PBE predicts that KLiIr₄B₄ (001) [P4/mmm] has a surface energy γ of 0.40 J m⁻².

r2SCAN+rVV10 gives the (100) facet of yttrium monohydride (YH) [P4₂/mmc] a surface energy γ of 1.17 J m⁻².

r2SCAN gives the (100) facet of PMW (Pb₂MgWO₆) [Fm3̄m] a surface energy γ of 0.86 J m⁻².

r2SCAN+rVV10 gives MoGeB (010) [Cmcm] a surface energy γ of 0.50 J m⁻².

PBE gives Y₃In₅ (110) [Cmcm] a surface energy γ of 0.88 J m⁻².

r2SCAN gives LiNb₃O₄ (001) [P4̄m2] a surface energy γ of 1.28 J m⁻².

r2SCAN+rVV10 gives BeInF₃ (010) [Pnma] a surface energy γ of 0.28 J m⁻².

r2SCAN gives ZrBe₂ (101̄1) [P6/mmm] a surface energy γ of 1.86 J m⁻².

r2SCAN+rVV10 predicts that TiVTc₂ (110) [Fm3̄m] has a surface energy γ of 3.23 J m⁻².

r2SCAN+rVV10 gives LaSbTe (001) [I4/mmm] a surface energy γ of 0.48 J m⁻².

r2SCAN+rVV10 predicts that K₂SiP₂ (110) [Ibam] has a surface energy γ of 0.35 J m⁻².

r2SCAN gives the (201) surface of RbNaPd4P4 [Pmc21] (remark: perhaps lowered by a distortion) a surface energy γ of 0.44 J m⁻².

r2SCAN+rVV10 gives BaMgSi (001) [P4/nmm] a surface energy γ of 0.39 J m⁻².

r2SCAN+rVV10 predicts that CaThIr (331) [F4̄3m] has a surface energy γ of 0.96 J m⁻².

r2SCAN gives YRhSb (111) [F4̄3m] a surface energy γ of 1.18 J m⁻².

PBE gives LiPt (101̄0) [P6̄m2] a surface energy γ of 1.29 J m⁻².

r2SCAN+rVV10 gives BaThAu₄ (0001) [P6/mmm] (differently terminated) a surface energy γ of 0.95 J m⁻².

r2SCAN+rVV10 gives the (100) surface of NbFeSb [F-43m] (no spin) a surface energy γ of 2.68 J m⁻².

r2SCAN+rVV10 gives the (211) surface of PtBe5 [F-43m] (remark: may be polar) a surface energy γ of 2.61 J m⁻².

r2SCAN+rVV10 predicts that the (101̄1) facet of silver tantalate (AgTaO₃) [R3̄c] (remark: may be polar) has a surface energy γ of 1.72 J m⁻².

r2SCAN+rVV10 predicts that La₃YSb₂ (111) [P4̄m2] has a surface energy γ of 0.89 J m⁻².

r2SCAN+rVV10 predicts that the (11-22) surface of KZnP [P63/mmc] has a surface energy γ of 0.69 J m⁻².

r2SCAN predicts that YAuTl (311) [F4̄3m] has a surface energy γ of 0.93 J m⁻².

r2SCAN+rVV10 predicts that SrAlSi (101̄0) [P6̄m2] has a surface energy γ of 1.10 J m⁻².